DFT results

PdPaF6 (P-1); r²SCAN+rVV10; mean atomic volume: 14.7 Å^3/atom
scandium aluminum silicide (ScAlSi) (#62); DFT-r2SCAN; mean atomic volume: 17.0 Å^3/atom
intermetallic TiPdIn₂ (#63); DFT-r2SCAN; mean atomic volume: 19.6 Å^3/atom
sodium thallium hafnium chloride (NaTlHfCl₆) (#163); r²SCAN+rVV10; mean atomic volume: 29.5 Å^3/atom
intermetallic Ca₂Pd₄CuGa₃ (#115); DFT-r2SCAN; mean atomic volume: 18.3 Å^3/atom
Fe2PtO (C2); DFT-r2SCAN; mean atomic volume: 13.6 Å^3/atom
palladium tin germanide (Pd₂SnGe) (#26); DFT-r2SCAN; mean atomic volume: 17.9 Å^3/atom
intermetallic W₂Mn₃Co (#166); DFT-r2SCAN; mean atomic volume: 12.7 Å^3/atom
LuFePoO6 (P-31c); r²SCAN+U; mean atomic volume: 12.8 Å^3/atom
intermetallic BaMg₂Au₃ (#63); DFT-r2SCAN; mean atomic volume: 24.0 Å^3/atom
CsCo2SbBr8 (R-3); r²SCAN+U+rVV10; mean atomic volume: 31.8 Å^3/atom
scandium rhodium indium silicide (Sc₃RhIn₃Si₂) (#189); DFT-r2SCAN; mean atomic volume: 19.4 Å^3/atom